According to HSE06, the (As_Ge + v_Ge) complex in rutile GeO2 (P4_2/mnm) (lowest-energy structure taken separately for each charge) (remark: not checked against measurements) has a charge-state -3 relaxation volume, Fermi level pinned to the valence band edge of 6.5 Å^3, a ΔV_rel (q = -3, EF = EC) of -18.9 Å^3, a linear strain dependence of the formation energy under in-plane biaxial tension on (001), defect charge -3, Fermi level pinned at the valence band edge of -192 meV/% and a ∂E_form/∂ε for [100] uniaxial loading with free lateral relaxation, tensile strain positive, charge -3, Fermi energy at the VBM of -53 meV/%. At the r²SCAN level, an O vacancy holding one H in amorphous Ga2O3 (charge -1, with H bonded to Ga at 1.72 Å, Ga at 1.78 Å, and 2.48 Å from the nearest O) (remark: a learned potential made the glass; this method's wavenumbers just missed their lab check) shows a highest harmonic vibrational frequency of H of 1570 cm^-1 and a QTAIM charge of H of -0.49 e. At the HSE06-D3(BJ)//r2SCAN+rVV10 level, MoO2Cl2 adsorbed on a full inhibitor layer of butylamine (bound by BuNH2 → C4H11N*; 1.7 per nm²) on amorphous Si3N4 film surface with NH2 and NH site densities of 4.3 and 4.3 nm⁻², respectively (supercell area of 1.16 nm²) (remark: not checked against measurements; one patch of a glass that a learned potential made; the slab has a lower form) shows a molecular adsorption energy (negative if bound) of -1.96 eV. At the ωB97M-V//ωB97X-D3(BJ) level, the gas-phase dissociative electron attachment e⁻ + InH2(SMe) → InH2⁻ + SMe (remark: not checked against measurements) shows a thermodynamic threshold (T = 0 K) of 1.75 eV.